DFT results

At the PBEsol level, a neutral Al-on-Sb antisite defect in Al₅AsSb₄ (No. 82) (40-atom cell, μi = μi(pure element)) (remark: doubtful) shows an energy of formation of 2.56 eV.
At the r2SCAN level, a neutral Sn vacancy in K2SnHfSe4 (P2/m) (32-atom cell, from the pure elements) shows an energy of formation of 1.16 eV.
At the r2SCAN level, a neutral Pt monovacancy (next to 5 Al, 3 Cu and 3 Pt) in Al₃Cu₃Pt₄ (No. 156) (30-atom cell, μi = μi(pure element)) shows an energy of formation of 2.45 eV.
At the PBEsol level, a neutral F interstitial defect in BeH₂ (No. 122) (48-atom cell, μi = μi(pure element)) shows an energy of formation of -2.21 eV.
At the rev-vdW-DF2 level, a neutral Sn monovacancy (site 4 of 7) in GeSn (No. 160) (42-atom cell, Sn-rich growth conditions) (remark: doubtful: it includes the strain energy of another functional's geometry) shows an energy of formation of 0.03 eV.
At the r2SCAN level, a neutral N monovacancy in HfN (No. 194) (36-atom cell, N-rich growth conditions) shows an energy of formation of 3.92 eV.
At the rMS-RPBEl level, a neutral Pt monovacancy in Au₃BaPt₂ (No. 191) (36-atom cell, μi = μi(pure element)) (remark: doubtful: it includes the strain energy of another functional's geometry) shows an energy of formation of 0.26 eV.
According to LDA, the neutral Ca self-interstitial in CaK₂S₄Sn₂ (No. 12) (27-atom cell, μi = μi(pure element)) (remark: doubtful: it includes the strain energy of another functional's geometry) has an energy of formation of -1.68 eV.
According to r2SCAN+rVV10, a neutral P monovacancy (site 3 of 3) in AlGaNP (No. 8) (36-atom cell, μi = μi(pure element)) has an energy of formation of 3.00 eV.
According to mBEEF, a neutral O interstitial defect in Al₃CuRu₂ (No. 123) (24-atom cell, μi = μi(pure element)) (remark: doubtful: it includes the strain energy of another functional's geometry) has an energy of formation of -2.06 eV.
At the PBEsol level, a neutral In-on-Te antisite defect (site 1 of 3) in Ga₂In₃Te₅ (No. 12) (30-atom cell, μi = μi(pure element)) shows an energy of formation of 0.65 eV.
At the HSE06 level, a neutral Si monovacancy (next to 3 C) in C₂Si₅Sn₃ (No. 8) (30-atom cell, μi = μi(pure element)) (remark: doubtful: it includes the strain energy of another functional's geometry) shows an energy of formation of 3.88 eV.
According to PBEsol, a neutral Ge-on-S antisite defect (site 3 of 4) in GeKLaS₄ (No. 4) (28-atom cell, μi = μi(pure element)) has an energy of formation of 3.48 eV.
According to HSE06, a neutral Mo monovacancy (site 2 of 3) in Al₁₀CuMo₄Ni (No. 47) (32-atom cell, μi = μi(pure element)) (remark: doubtful: it includes the strain energy of another functional's geometry) has an energy of formation of 2.12 eV.
At the PET-OMat-S (machine-learned potential) level, a neutral Hf monovacancy in HfPt₆Sc (No. 123) (32-atom cell, μi = μi(pure element)) shows an energy of formation of 5.10 eV.
At the LDA level, a neutral O monovacancy (4-fold site) in Li₂O₃Si (No. 36) (36-atom cell, μi = μi(pure element)) (remark: doubtful: it includes the strain energy of another functional's geometry) shows an energy of formation of 6.31 eV.
According to vdW-DF3-opt2, a neutral Mg monovacancy in Mg₃Y (No. 221) (32-atom cell, Y-rich growth conditions) (remark: doubtful: it includes the strain energy of another functional's geometry) has an energy of formation of 1.29 eV.
At the PET-OMAD-S (machine-learned potential) level, a neutral As-on-Al antisite defect (site 2 of 5) in Al₅As₄N (No. 8) (50-atom cell, μi = μi(pure element)) shows an energy of formation of 1.82 eV.
At the PBEsol level, a neutral N interstitial defect in C₅TiZr₄ (No. 166) (30-atom cell, μi = μi(pure element)) shows an energy of formation of 1.69 eV.
According to MACE-MPA-0 (machine-learned potential), a neutral H interstitial defect in Cu₆GaZn (No. 187) (24-atom cell, μi = μi(pure element)) has an energy of formation of 0.69 eV.
At the PET-OMat-S (machine-learned potential) level, a neutral Al monovacancy (site 3 of 3) in Al₅Rh₆Ti (No. 65) (36-atom cell, μi = μi(pure element)) shows an energy of formation of 1.93 eV.
According to PBEsol, a neutral Mg monovacancy in Ca₄H₁₄Mg₃ (No. 157) (63-atom cell, μi = μi(pure element)) has an energy of formation of 2.33 eV.
At the LDA level, a neutral Sc vacancy in Sc2CS (R-3m) (28-atom cell, from the pure elements) (remark: doubtful: it includes the strain energy of another functional's geometry) shows an energy of formation of 7.84 eV.
At the SOGGA level, a neutral Pt monovacancy in CdLu₄Pt (No. 216) (24-atom cell, μi = μi(pure element)) (remark: doubtful: it includes the strain energy of another functional's geometry) shows an energy of formation of 3.24 eV.
At the r2SCAN-L level, a neutral F monovacancy (4-fold site) in BF₅Li₂ (No. 141) (32-atom cell, μi = μi(pure element)) (remark: doubtful: it includes the strain energy of another functional's geometry) shows an energy of formation of 7.07 eV.
According to r2SCAN, a neutral In monovacancy (next to 10 Ag and 2 Sb) in Ag₁₀In₃Sb₂Sn (No. 6) (32-atom cell, μi = μi(pure element)) has an energy of formation of 0.69 eV.
According to r2SCAN, a neutral Se-on-Cu antisite in a sheet of Cu2Sb2Se5 (36-atom cell, from the pure elements) has an energy of formation of 0.95 eV.
According to SOGGA, a neutral H interstitial defect in Cu₂Ga₃Zr₂ (No. 11) (28-atom cell, μi = μi(pure element)) (remark: doubtful: it includes the strain energy of another functional's geometry) has an energy of formation of -0.31 eV.
At the HSE06 level, a neutral Sn-on-Ni antisite defect (next to 6 Sn and 3 Y) in NiSnY (No. 157) (27-atom cell, μi = μi(pure element)) (remark: doubtful: it includes the strain energy of another functional's geometry) shows an energy of formation of 2.40 eV.
According to PBEsol, a neutral Pd-on-In antisite defect in GeInPd₅ (No. 123) (28-atom cell, μi = μi(pure element)) has an energy of formation of 1.99 eV.
At the r2SCAN+SOC level, a neutral As monovacancy in AsNTi₂ (No. 160) (28-atom cell, μi = μi(pure element)) (remark: doubtful: it includes the strain energy of another functional's geometry) shows an energy of formation of 2.22 eV.
At the r2SCAN level, a neutral O monovacancy (site 1 of 3) in O₅PdTe₂ (No. 15) (32-atom cell, μi = μi(pure element)) shows an energy of formation of 2.07 eV.